DFT results

| Compound | Space group | System | Functional | Remark | Result | experimental value |
|---|---|---|---|---|---|---|
| MgZrTeO6 | P312 | +3% biaxial strain in the (11-20) plane, other dimensions held | HSE06 | - | theoretical band gap 4.13 eV | - |
| BaSi2 | P6/mmm | -1% biaxial strain in the (11-20) plane | r²SCAN | - | density of states within about 0.2 eV of the Fermi level 0.579 states/eV per atom; mean Fermi velocity 5.815 10⁵ m/s; energy relative to the unstrained cell 0.568 meV/atom; mean in-plane stress, positive in tension -0.619 GPa | - |
| zinc-blende gallium mononitride | F-43m | uniaxial strain ∥ [111]: -3% | DD-PBE0 | - | theoretical band gap 2.98 eV | unstrained GaN (zincblende, F-43m): band gap = 3.3 eV (0 K, direct) |
| Ge3In2S6 | R3m | - | r2SCAN+rVV10 | - | density 4.394 g/cm³; mean distance to the nearest neighbour 2.516 Å; lattice constant a 3.711 Å; lattice constant c 60.84 Å; mean distance from the In site to its 6 nearest neighbours 2.646 Å | - |
| NaLuO2 | P6_3/mmc | uniaxial strain ∥ [1-100]: +2% | r²SCAN | without LO-TO splitting | top optical phonon 513 cm-1 | - |
| MnCoPtNi | Pmmm | +1.5% biaxial strain in (001), no Poisson relaxation | LDA | - | net moment 1.45 μB/atom | - |
| MgRh2In | P4/mmm | - | GGA-PBEsol | - | density of states within about 0.2 eV of the Fermi level 0.350 states/eV per atom; mean Fermi velocity 6.391 10⁵ m/s; shear modulus (Hill average) 79.53 GPa; Young's modulus (Hill average) 203.9 GPa; elastic constant C11 272.6 GPa; elastic constant C12 73.88 GPa | - |
| Y3FeSb | Pm-3m | - | OFR2 | - | volume 25.6 Å³/atom | - |